KPaAs₂ (R3̄m, no. 166); r2SCAN+SOC; SOC-induced valence-band spin splitting 0.00 meV; VB spin-splitting coefficient α 0.00 eV Å; conduction-band spin splitting 0.00 meV; k-linear conduction-band spin-splitting coefficient 0.00 eV Å
ScFeRh₄Al₂ (P4/mmm, no. 123); r²SCAN; G 100 GPa; Young's modulus 257 GPa; Poisson's coefficient ν 0.28; density ρ 8.39 g cm⁻³; bulk modulus (K) 196 GPa; universal anisotropic index 0.02
Zr₃GaP (Cmcm, no. 63); r²SCAN; L* (CIELAB colour) 74; CIELAB a* (+ red, − green) 2; b* 4; CIE 1976 a,b chroma 4
Sr₃AlTi₂O₉ (P3̄m1, no. 164); r²SCAN; L* (CIELAB colour) 41; CIELAB a* (+ red, − green) -1; b* -6; CIE 1976 a,b chroma 6
RbLiZnTe₂ (I4̄m2, no. 119); r2SCAN+rVV10; electron effective mass 0.22 m_e
YScMg₄ (Immm, no. 71); r²SCAN; net spin moment 0.00 μB per atom
BaZnWF₇ (P2₁/c, no. 14); r2SCAN+U; electron DOS mass m_de 0.54 m_e; effective density of states in the conduction band at 300 K 9.9e+18 per cm³; E(next same-spin CB) − E(lowest CB) 1.16 eV; hole DOS effective mass 34 m_e; effective DOS N_v (T = 300 K) 5.1e+21 per cm³; separation of the two highest valence bands in the VBM spin channel 0.00 eV
AlCr₃VS₈ (R3m, no. 160); r²SCAN; absolute value of the nuclear quadrupole coupling constant of chromium 6.36 MHz; highest nuclear quadrupole resonance frequency of chromium 3.66 MHz; electric field gradient V_zz at V 5.41 ×10²¹ V/m²; V quadrupolar asymmetry parameter η_Q 0.49; absolute value of the nuclear quadrupole coupling constant of vanadium 6.80 MHz; highest nuclear quadrupole resonance frequency of vanadium 1.42 MHz